When CH3C(CH)OH adsorbed on the Ru(10-15) surface is calculated with rev-vdW-DF2, the net Bader charge on the adsorbate is -0.39 e, the work function change on adsorption (one adsorbate per 1.35 nm²) is -0.41 eV and the highest harmonic wavenumber of the adsorbate is 3476 cm-1.